Calculated properties

* InGaZnO4 (amorphous, quench rate = 3 K/ps), Ga atom (bonded to 4 O; 2.60 Å from the defect) at an O vacancy (charge +2; the missing O was bonded to 2 In and 1 Ga; nearest metals In at 2.5 Å, In at 2.6 Å, Ga at 2.6 Å, Ga at 3.2 Å and Zn at 3.2 Å): r²SCAN (remark: such values missed their lab check; a learned potential made the glass) nuclear quadrupole coupling constant C_Q of ⁷¹Ga -28.8 MHz, electric field gradient asymmetry parameter 0.33
* amorphous In-Ga-Zn-O (In:Ga:Zn = 2:3:1), Ga atom (bonded to 4 O at 1.80 to 1.89 Å), melt-quench model no. 2, without defects: LAK on r2SCAN geometries (remark: such values missed their lab check; a learned potential made the glass) nuclear quadrupole coupling constant C_Q of ⁷¹Ga -15.2 MHz
* amorphous In-Ga-Zn oxide (In:Ga:Zn = 3:1:1), Ga atom (bonded to 4 O at 1.81 to 1.87 Å) (the higher in coupling of 2 such), defect-free, quenched sample 3: r2SCAN with semicore states (remark: such values missed their lab check; a learned potential made the glass) nuclear quadrupole coupling constant C_Q of ⁷¹Ga 13.7 MHz
* amorphous gallium zinc oxide with an atomic Ga:Zn ratio of 5:1, Ga atom (with a share of the trapped electrons; neighbours O at 1.92, 1.97 and 1.98 Å; nearest metal Ga at 2.54 Å; 2.86 Å from the defect) at interstitial H (charge -1; as a hydroxyl; nearest metals Zn at 2.4 Å, Ga at 2.4 Å, Ga at 2.9 Å, Ga at 3.1 Å and Ga at 3.6 Å): r²SCAN (remark: such values missed their lab check; a learned potential made the glass; metals trap two of the electrons, and in HSE06 such forms are almost never as stable as charge +1; includes a lasting rearrangement of the glass) nuclear quadrupole coupling constant C_Q of ⁷¹Ga -26.8 MHz, electric field gradient asymmetry parameter 0.71
* amorphous indium gallium oxide with an atomic In:Ga ratio of 3:1, Ga atom (with a share of the trapped electrons; neighbours O at 1.91, 1.94 and 2.02 Å; nearest metal In at 2.91 Å; 1.58 Å from the defect) at an O vacancy (charge 0; the missing O was bonded to 2 In and 1 Ga; nearest metals Ga at 1.6 Å, In at 2.2 Å, In at 2.6 Å, Ga at 3.0 Å and In at 3.6 Å): HSE06 on r2SCAN geometries (remark: such values missed their lab check; a learned potential made the glass) nuclear quadrupole coupling constant C_Q of ⁷¹Ga -20.6 MHz, electric field gradient asymmetry parameter 0.80
* amorphous gallium zinc oxide with an atomic Ga:Zn ratio of 2:1, Ga atom (bonded to 4 O at 1.82 to 1.90 Å), melt-quench model no. 2, without defects: r²SCAN (remark: such values missed their lab check; a learned potential made the glass) nuclear quadrupole coupling constant C_Q of ⁷¹Ga -12.1 MHz, electric field gradient asymmetry parameter 0.59
* amorphous indium gallium oxide with an atomic In:Ga ratio of 1:1, Ga atom (bonded to 4 O; 3.02 Å from the defect) at interstitial H (charge -1; as H on metal; nearest metals Ga at 1.6 Å, In at 1.9 Å, Ga at 2.7 Å, In at 2.9 Å and Ga at 3.0 Å): HSE06 on r2SCAN geometries (remark: such values missed their lab check; a learned potential made the glass; usually not the lowest form at this charge) nuclear quadrupole coupling constant C_Q of ⁷¹Ga -21.7 MHz
* amorphous In-Ga-Zn-O (In:Ga:Zn = 1:3:2), Ga atom (bonded to 4 O at 1.81 to 1.89 Å), melt-quench model no. 5, without defects: r²SCAN (remark: such values missed their lab check; a learned potential made the glass) nuclear quadrupole coupling constant C_Q of ⁷¹Ga 21.0 MHz, electric field gradient asymmetry parameter 0.41
* amorphous Ga2O3, Ga atom (neighbours O at 1.85, 1.85 and 1.92 Å; H at 1.54 Å; nearest metal Ga at 2.97 Å; 1.54 Å from the defect) at interstitial H (charge -1; as H on metal; nearest metals Ga at 1.5 Å, Ga at 2.7 Å, Ga at 2.9 Å, Ga at 3.1 Å and Ga at 3.4 Å): r²SCAN (remark: such values missed their lab check; a learned potential made the glass; usually not the lowest form at this charge) nuclear quadrupole coupling constant C_Q of ⁷¹Ga -30.0 MHz, electric field gradient asymmetry parameter 0.65
* amorphous In-Ga-Zn-O (In:Ga:Zn = 2:1:1), Ga atom (bonded to 4 O at 1.83 to 1.92 Å), melt-quench model no. 3, without defects: r2SCAN with semicore states (remark: such values missed their lab check; a learned potential made the glass) nuclear quadrupole coupling constant C_Q of ⁷¹Ga -19.6 MHz
* amorphous gallium zinc oxide with an atomic Ga:Zn ratio of 1:1, Ga atom (neighbours O at 1.83, 1.86 and 1.89 Å; H at 1.58 Å; nearest metal Zn at 2.98 Å; 1.58 Å from the defect) at an O vacancy holding one H (charge -1; as H on metal; the missing O was bonded to 2 Ga and 1 Zn; nearest metals Ga at 1.9 Å, Zn at 1.9 Å, Ga at 2.4 Å, Zn at 3.2 Å and Ga at 3.3 Å): HSE06 on r2SCAN geometries (remark: such values missed their lab check; a learned potential made the glass; metals trap two of the electrons, and in HSE06 such forms are almost never as stable as charge +1) nuclear quadrupole coupling constant C_Q of ⁷¹Ga -20.3 MHz, electric field gradient asymmetry parameter 0.45
* amorphous In-Ga-Zn oxide (In:Ga:Zn = 1:3:6), Ga atom (bonded to 4 O; to 5 O without the defect; 3.36 Å from the defect) at interstitial H (charge +1; as a hydroxyl; nearest metals Zn at 2.4 Å, Ga at 2.5 Å, Zn at 2.6 Å, Zn at 2.8 Å and Zn at 2.9 Å): LAK on r2SCAN geometries (remark: such values missed their lab check; a learned potential made the glass; the sign means little, as η is near 1) nuclear quadrupole coupling constant C_Q of ⁷¹Ga 11.4 MHz